Compound	Symmetry	Case	Theory	Remark	Result	expt.
Br3 I3 Rb2 S1	R3m	+3% shear deformation between [0001] and [1-100]	GGA-PBEsol	doubtful	electron effective mass 0.25 m_e	-
calcium magnesium germanide CaMgGe	F-43m	-1% equibiaxial strain in (111)	r²SCAN	-	volume 26 Å³/atom	-
yttrium iron aluminum oxide Y2FeAlO6	Fm-3m	-	TPSS	-	density of states within about 0.2 eV of the Fermi level 0.392 states/eV per atom; spin polarisation near the Fermi level -100 %; largest spin moment on one atom 0.859 μB	-
Sc2O3	R-3c	-	LDA	doubtful: it includes the strain energy of another functional's geometry	formation energy -4.0 eV/atom	Sc2O3 (Mn2O3 type, Ia-3): formation enthalpy = -1908.6 kJ/mol (298 K)
layered LiNiO2	R-3m	-	GGA-PBE	-	lattice constant a 2.895 Å; lattice constant c 14.20 Å; density 4.721 g/cm³; mean distance to the nearest neighbour 2.012 Å	a = 2.878, c = 14.19 Å (α-NaFeO2 type), density = 4.81 g/cm³ (rhombohedral CsCl2I type)
barium hafnium tin oxide Ba3HfSn2O9	P4/mmm	-	r²SCAN	-	density 7.555 g/cm³; mean distance to the nearest neighbour 2.240 Å; lattice constant a 4.151 Å; lattice constant c 12.40 Å; mean distance from the Sn site to its 6 nearest neighbours 2.071 Å	-
TaVRu2 intermetallic	P4/mmm	-1.5% equibiaxial strain in (001)	revTPSS	-	density of states within about 0.2 eV of the Fermi level 0.841 states/eV per atom; mean Fermi velocity 3.933 10⁵ m/s	-
ilmenite-type ZnSnO3	R-3	-	revPBE	doubtful: it includes the strain energy of another functional's geometry	energy relative to the R32 structure -7.36 meV/atom	-
Lu2In3Al3 intermetallic	Pmm2	in the Lu2In3Ga3 lattice	GGA-PBE	doubtful	density of states within about 0.2 eV of the Fermi level 0.380 states/eV per atom	-
Ag1 In1 S1 Se1	I2_12_12_1	-	GGA-PBEsol	-	volume 25 Å³/atom	-
cesium aluminum vanadium phosphide Cs4AlVP4	I222	-	LDA	-	volume 31 Å³/atom	-
C3 Si1	Imm2	-	vdW-DF	-	volume 8 Å³/atom	-